Calculated properties

compound & symmetry & system & method & density of states within about 0.2 eV of the Fermi level [states/eV per atom] \\
\hline
Ca5Ag & P4/mmm & (110) surface, 5.3 Å film & r²SCAN+SOC & 0.981 \\